Calculated properties

At the binary-encounter-Bethe (BEB) theory on Hartree-Fock orbitals with an ωB97M-V threshold level, gaseous InMe(SiH3) (name: methyl(silyl)indium) (remark: not checked against measurements) shows a maximum total electron ionization cross section σ_max of 12.1 Å² and an electron energy E_max at peak ionization cross section of 64 eV. At the transition-state theory with Eckart tunneling on ωB97M-V//ωB97X-D3(BJ) level, the gas-phase oxidative addition Rh(acac)(cod) + NH3 → RhH(acac)(NH2)(cod) (acac: acetylacetonate, cod: 1,5-cyclooctadiene) (remark: this method missed its lab check on rates; may be far slower at low pressure) shows a log10(k∞/cm³ molecule⁻¹ s⁻¹) at 100 °C of -36.9, a log10(k∞/cm³ molecule⁻¹ s⁻¹) at 200 °C of -31.9, a log10(k∞/cm³ molecule⁻¹ s⁻¹) at 300 °C of -28.6 and a log10(k∞/cm³ molecule⁻¹ s⁻¹) at 400 °C of -26.3. According to HSE06, a N substitutional on As in zinc blende GaAs (ground-state configuration in each charge state) has a formation energy relative to the unstrained crystal at -1.5% hydrostatic volume strain, defect charge 0 of -210 meV, a formation energy relative to the unstrained crystal at +1.5% hydrostatic volume strain, defect charge 0 of 201 meV, a formation energy at -2% (001) biaxial strain relative to the unstrained crystal, q = 0 of -331 meV, a formation energy at +2% (001) biaxial strain relative to the unstrained crystal, q = 0 of 299 meV, a ΔE^f (q = 0, σ ∥ [110], ε = -1%) of -79 meV and a ΔE^f (q = 0, σ ∥ [110], ε = +1%) of 75 meV. At the r²SCAN+rVV10 level, the reaction SiHCl(g) → SiHCl* (addition to dangling bonds; the Si atom bridges the two sites) at the two atoms of the upper terrace's last dimer (bare Si and bare Si) on otherwise H-covered Si(001)-2×1 with rebonded SB steps (4.73 nm² cell) (remark: this method missed its lab check on barriers; no saddle was found) shows a barrier height with respect to the start of the path of 0.00 eV. At the r²SCAN+rVV10 level, La-Ta co-doped m-HfO₂ (P21/c), 6.25 cat% La and 6.25 cat% Ta (fully relaxed, single Hf₂₈La₂Ta₂O₆₄ SQS) shows an average Z*_Born(La) of 4.32 e, an average Z*_Born(Hf) of 5.17 e, an average Z*_Born(Ta) of 6.22 e and an average Z*_Born(O) of -2.59 e. According to HSE06 (relaxed in HSE06), O_i defect in amorphous In-Ga-Zn oxide, cation ratio In:Ga:Zn = 5:1:3 (at a site where it rests at charge 0 as a peroxide ion, with O bonded to In at 2.15 Å, In at 2.15 Å, Ga at 2.33 Å, and O bonded to Ga at 1.91 Å, In at 2.51 Å) (remark: a learned potential made the glass; not checked against measurements, and a related check on crystals missed; one site in one model) has an E_CBM - E(0/−) of 0.40 eV, an E_CBM - E(−/2−) of 1.04 eV, an E(0/2−) - E_VBM of 1.56 eV, an E(0/−) - E_VBM of 1.88 eV and an E(−/2−) - E_VBM of 1.24 eV. According to PBE0-D3(BJ)//ωB97X-D3(BJ), the polar dissociation of an isolated HfCl₃(NH₂) molecule to HfCl₂(NH₂)⁺ and Cl⁻ by electron impact (remark: not checked against measurements) has a minimum energy thermochemically required for the reaction at 0 K of 8.78 eV. At the PBEsol level, an interstitial In atom in ordered Hf₀.₅Zr₀.₅O₂ (Pc, No. 7) (ordered phase of the alloy, lowest-energy point on the hopping path) (remark: a rival form or path lies close; not checked against measurements) shows a V_rel (q = +1, EF = VBM) of 19.1 Å3 and a V_rel (q = +1, EF = CBM) of 21.4 Å3. At the r2SCAN level, a Si substitutional on Ga adjacent to a Si substitutional on Ga in InGaZnO₄ (P2/m, No. 10) (Ga and Zn ordered in rows, charge +2, Ci but nearly C2h symmetry, local vibrational mode: the 7th highest of 8) shows a fraction of the mode's kinetic energy on an O atom 1.62 Å from the defect's Si (larger fraction of 2 such atoms) of 0.06 and a fractional contribution to the mode's kinetic energy from the smaller contributor of 2 oxygen atoms 1.62 Å from the defect's silicon of 0.04. According to rev-vdW-DF2//r²SCAN+rVV10, the reaction Ge2H6(g) + H* → GeH3* + GeH4(g) (exchange with a surface group; the molecule's Ge atom gives one of its own H atoms to the leaving group, and takes the surface's) at a surface Ge atom on Ge(110) surface covered with adsorbed hydrogen (1.36 nm² simulation cell) (remark: not checked against measurements) has an activation energy from the adsorbed state of 1.35 eV, a ΔETS with reactants at infinite separation as reference of 1.12 eV, a backward barrier from the adsorbed products of 1.48 eV and an overall activation energy, largest rise from any state to a later one, with desorption included of 1.35 eV. At the HSE06 on r²SCAN geometries level, a Ga atom (bonded to 4 O; 2.46 Å from the defect) at interstitial H (charge -1; as a hydroxyl; nearest metals Ga at 2.4 Å, Ga at 2.4 Å, Ga at 2.5 Å, In at 2.7 Å and In at 2.9 Å) in a-InGaZnO (In:Ga:Zn = 1:4:1) (remark: such values missed their lab check; a learned potential made the glass; metals trap two of the electrons, and in HSE06 such forms are almost never as stable as charge +1; includes a lasting rearrangement of the glass; the sign means little, as η is near 1) shows a NQCC C_Q for Ga-71 of 15.2 MHz. According to ωB97X-D3(BJ), gaseous NHBr2 (name: dibromoamine) has a zero-point energy of 0.448 eV. According to transition-state theory with Eckart tunneling on PW6B95-D3(BJ)//ωB97X-D3(BJ), gas-phase ligand exchange between BCl₃ and Al(CH₃)₃ to form BCl₂CH₃ and Al(CH₃)₂Cl (remark: not checked against measurements; overstated, as the saddle lies below the reactants) has a log10(k∞/cm³ molecule⁻¹ s⁻¹) at 100 °C of -15.1, a log10(k∞/cm³ molecule⁻¹ s⁻¹) at 200 °C of -15.0, a log10(k∞/cm³ molecule⁻¹ s⁻¹) at 300 °C of -14.8 and a log10(k∞/cm³ molecule⁻¹ s⁻¹) at 400 °C of -14.7. According to r2SCAN, B on C's site next to interstitial C in 4H-SiC (P63mc) (4H polytype, charge -1, on the C site with 4 Si at 1.89 Å, atom: Si with 3 C at 1.86 to 1.89 Å and 1 B at 1.89 Å, 1.9 Å from the defect) has a Si Bader charge q (ground state) of 2.61 e and a change in Si Bader charge relative to the perfect crystal of -0.12 e. According to PBE0-D3(BJ) on r²SCAN+rVV10 geometries, the reaction Si-C + H2 → Si-H + H-C of one molecule with one Si-C bond in amorphous silicon oxycarbide with 9% C and no H (modelled as Si42C10O64) (at one 2.05 Å bond picked for a low transition state, with the attacked Si bonded to 2 O and 2 C, and the leaving C to 4 Si at angles of 100°, 101° and 113° to the bond) (remark: barely checked against measurements; the glass is a bond-switching model; other bonds change too; probably about 0.2 eV too low, to judge by coupled cluster on molecules) has an ETS (vs. free gas + empty glass) of 1.44 eV and a reaction barrier measured from the molecule's most stable state beside the bond of 1.57 eV. According to r²SCAN-D4//ωB97X-D3(BJ), the gas-phase dissociative ionization e⁻ + VMe → V + CH3⁺ + 2 e⁻ (remark: not checked against measurements; a ground state's spin is unsure) has a minimum energy thermochemically required for the reaction at 0 K of 12.88 eV.